Calculated properties

r2SCAN gives the (201) surface of Mg2Al3Si5 (space group Pm) a surface energy of 0.7 J/m². r2SCAN+rVV10 gives the (11-20) surface of Ga3AsS3 (space group R3m) (remark: may be polar) a surface energy of 1.0 J/m². r2SCAN gives the (021) surface of Co3Ni2Pt3Cu (space group C2) a surface energy of 2.1 J/m². r2SCAN gives the (010) surface of YbMgB24C4 (space group Imm2) (remark: may be polar) a surface energy of 2.5 J/m². r2SCAN gives the (010) surface of Ta3GaC (space group Cmcm) a surface energy of 2.6 J/m². r2SCAN+rVV10 predicts that the (311) surface of Zr3Ag (space group Pm-3m) has a surface energy of 1.9 J/m². r2SCAN predicts that the (010) surface of MgBeSiO4 (space group Cmcm) has a surface energy of 0.8 J/m². r2SCAN+rVV10 gives the (001) surface of LiGaSb2 (space group Pca2_1) a surface energy of 0.3 J/m². r2SCAN gives the (110) surface of TiAuTl (space group F-43m) a surface energy of 1.4 J/m². r2SCAN gives the (13-40) surface of Tl3PO4 (space group P6_3) a surface energy of 0.2 J/m². r2SCAN+rVV10 gives the (100) surface of SrPb4Te5 (space group I4/m) a surface energy of 0.4 J/m². r2SCAN+rVV10 predicts that the (0001) surface of KAl2GeAs (space group P6_3mc) (remark: may be polar) has a surface energy of 0.6 J/m². r2SCAN gives the (001) surface of Tc2GaAlGeSi (space group P4mm) (remark: may be polar) a surface energy of 1.9 J/m². r2SCAN predicts that the (10-12) surface of Pt3Al5Ge (space group P3m1) has a surface energy of 1.3 J/m². r2SCAN+rVV10 gives the (001) surface of Ga7AlSb4As4 (space group P-42m) a surface energy of 0.9 J/m². r2SCAN predicts that the (010) surface of YScTe2S2 (space group P1) has a surface energy of 0.2 J/m². r2SCAN gives the (210) surface of BeCl2 (space group Pa-3) a surface energy of 0.2 J/m². r2SCAN predicts that the (001) surface of NaAg2Tl (space group Pmma) has a surface energy of 0.4 J/m². r2SCAN gives the (01-15) surface of Hf3CN (space group R3m) a surface energy of 1.8 J/m². r2SCAN gives the (001) surface of Sr2CeO4 (space group Pbca) a surface energy of 0.8 J/m². r2SCAN gives the (221) surface of A15 Mo3Ge a surface energy of 2.8 J/m². r2SCAN predicts that the (10-14) surface of LiScS2 (space group R-3m) has a surface energy of 0.5 J/m². r2SCAN predicts that the (11-20) surface of TaAs (space group P-6m2) has a surface energy of 2.1 J/m². r2SCAN gives the (100) surface of MnFeSi2 (space group P21) a surface energy of 1.8 J/m².